Calculations on Zn on Al's site next to Zn on Al's site in wurtzite AlN (P63mc) (charge +1, spin 3/2, about Cs symmetry, nucleus: Zn with 4 N at 1.93 to 2.17 Å, part of the defect, 2.17 Å from the atom with the most spin, mean of 2 alike) with PBEsol on HSE06 geometries (remark: the isotropic part lacks core polarization) yield an isotropic ⁶⁷Zn hyperfine coupling a of -13.8 MHz and an axial ⁶⁷Zn hyperfine coupling b (A∥ = a + 2b) of -1.61 MHz.